Q: What does DFT-LDA give for a sheet of InSe2 in C2/m (2 layers)?
A: The electron affinity is 5.28 eV.

Q: What does DFT-LDA give for rhombohedral CsClF6(11-20) surface in R-3 (film 15.8 angstroms in thickness)?
A: The electron affinity is 5.29 eV.

Task: estimate the r2SCAN meta-GGA result for the (11-20) surface of Cs3RbK2Sb2 in P3m1 (12.3 Å film).
Answer: electron affinity 1.93 eV

Q: What does HSE06 hybrid DFT give for the (110) surface of Ag2ClBr in I-42d (10.6 Å film)?
A: The electron affinity is 4.50 eV.

Q: What does HSE06 hybrid DFT give for orthorhombic NaCNS(010) surface in Pnma (film 10.0 angstroms in thickness)?
A: The electron affinity is 1.36 eV.

Task: estimate the DFT-LDA result for trigonal CaAlSiH(11-20) surface in P3m1 (film 4.1 angstroms in thickness).
Answer: electron affinity 3.72 eV

Q: What does WC give for tetragonal BeZn3Se4(100) surface in I-42m (film 8.3 angstroms in thickness)?
A: The electron affinity is 4.90 eV.

Q: What does DFT (PBEsol) give for fluorite-type mercuric fluoride(110) surface (film 3.9 angstroms in thickness)?
A: The electron affinity is 6.12 eV.